Within r2SCAN meta-GGA, SrNi2In5 [Immm] is found to have a position of the reflectivity dip of 520 nm and a reflectance R(λ_dip) of 52 %.
Within r2SCAN+rVV10, Ca2SbS [R-3m] is found to have a position of the reflectivity dip of 480 nm and a reflectance R(λ_dip) of 14 %.